Computed values

With r²SCAN+rVV10, we obtain for tetragonal (P42/nmc) ZrO2 with Ba on 6.25% of the cation sites and Nb on 12.5% of the cation sites (stress-free, one quasi-random Zr26Nb4Ba2O64 cell) (remark: the tetragonal cell is distorted, and is tetragonal only on average) a mean Bader net atomic charge on niobium of 2.84 e, a mean Bader net atomic charge on zirconium of 2.69 e, a mean Bader net atomic charge on barium of 1.56 e and a mean Bader net atomic charge on oxygen of -1.32 e.
Calculations on antipolar orthorhombic (Pbca) Hf0.5Zr0.5O2 with Mg on 6.25% of the cation sites and Nb on 12.5% of the cation sites (stress-free, one quasi-random Hf13Zr13Nb4Mg2O64 cell) with r²SCAN+rVV10 yield a mean Bader net atomic charge on niobium of 2.87 e, a mean Bader net atomic charge on hafnium of 2.73 e, a mean Bader net atomic charge on zirconium of 2.69 e, a mean Bader net atomic charge on magnesium of 1.78 e and a mean Bader net atomic charge on oxygen of -1.33 e.
With r²SCAN+rVV10, we obtain for tetragonal (P42/nmc) HfO2 with Mg on 6.25% of the cation sites and Nb on 12.5% of the cation sites (stress-free, one quasi-random Hf26Nb4Mg2O64 cell) (remark: the tetragonal cell is distorted, and is tetragonal only on average) a mean Bader net atomic charge on niobium of 2.87 e, a mean Bader net atomic charge on hafnium of 2.73 e, a mean Bader net atomic charge on magnesium of 1.77 e and a mean Bader net atomic charge on oxygen of -1.35 e.